tetragonal Hf2Ni4Sb4Zr [I-42m] (temperature: 300 K) was studied in r2SCAN meta-GGA, where its frequency below which heat is carried in 100 nm grains (50%) equals 67 cm-1 and its frequency below which heat is carried in 100 nm grains (90%) equals 160 cm-1. Within r2SCAN meta-GGA, monoclinic Ca5S6Sn [C2/m] (temperature: 300 K) is found to have a frequency below which heat is carried in 100 nm grains (50%) of 125 cm-1 and a frequency below which heat is carried in 100 nm grains (90%) of 251 cm-1. Within r2SCAN meta-GGA, orthorhombic CaF8Mg2Zn [Cmmm] (temperature: 300 K) is found to have a frequency below which heat is carried in 100 nm grains (50%) of 102 cm-1 and a frequency below which heat is carried in 100 nm grains (90%) of 268 cm-1. hexagonal La4MnO13Si3 [P63] (temperature: 600 K) was studied in r2SCAN+U, where its frequency below which heat is carried in 100 nm grains (50%) equals 55 cm-1 and its frequency below which heat is carried in 100 nm grains (90%) equals 392 cm-1. Within r2SCAN meta-GGA, MgSiO3 [Pbcn] (at 300 K) is found to have a frequency below which heat is carried in 100 nm grains (50%) of 134 cm-1 and a frequency below which heat is carried in 100 nm grains (90%) of 375 cm-1. cubic AlPtTa [F-43m] (temperature: 300 K) was studied in r2SCAN meta-GGA, where its frequency below which heat is carried in 100 nm grains (50%) equals 95 cm-1 and its frequency below which heat is carried in 100 nm grains (90%) equals 152 cm-1. monoclinic ordered SnTe0.5Se1.5 [Pm] (temperature: 600 K) was studied in r2SCAN+rVV10, where its frequency below which heat is carried in 100 nm grains (50%) equals 50 cm-1 and its frequency below which heat is carried in 100 nm grains (90%) equals 95 cm-1. monoclinic PoRb2Se4 [C2/m] (temperature: 300 K) was studied in r2SCAN+rVV10, where its frequency below which heat is carried in 100 nm grains (50%) equals 35 cm-1 and its frequency below which heat is carried in 100 nm grains (90%) equals 98 cm-1. orthorhombic Ba2C2F3GdO6 [Pbcn] (temperature: 300 K) was studied in r2SCAN meta-GGA, where its frequency below which heat is carried in 100 nm grains (50%) equals 45 cm-1 and its frequency below which heat is carried in 100 nm grains (90%) equals 105 cm-1. orthorhombic S2TeY2 [Immm] (temperature: 300 K) was studied in r2SCAN+rVV10, where its frequency below which heat is carried in 100 nm grains (50%) equals 76 cm-1 and its frequency below which heat is carried in 100 nm grains (90%) equals 220 cm-1. Within r2SCAN meta-GGA, sodalite-type Be3BrLi4O12P3 (temperature: 600 K) is found to have a frequency below which heat is carried in 100 nm grains (50%) of 104 cm-1 and a frequency below which heat is carried in 100 nm grains (90%) of 269 cm-1. Within r2SCAN meta-GGA, orthorhombic N6WZr3 [Cmc21] (temperature: 300 K) is found to have a frequency below which heat is carried in 100 nm grains (50%) of 75 cm-1 and a frequency below which heat is carried in 100 nm grains (90%) of 245 cm-1.